## one O2 molecule on free-standing graphene with a six-atom pore (one ring), dissociative chemisorption state
RPBE-D3(0) on r2SCAN+rVV10 geometries results
remark: one such state, which may not be the lowest
size of the largest atomic moment that opposes the main one (in its PAW sphere): 0.50 μB
size of the largest atomic moment (in its PAW sphere): 0.50 μB

## system of one He atom and an unsupported 1H-MoSe2 monolayer with one vacant Se site in its upper face, activated complex for permeation
HSE06-D3(BJ) on r2SCAN+rVV10 geometries results
size of the largest atomic moment that opposes the main one (in its PAW sphere): 0.64 μB
size of the largest atomic moment (in its PAW sphere): 0.85 μB
theoretical gap between the filled and empty levels at Γ (in a periodic sheet of 80 atoms): 1.05 eV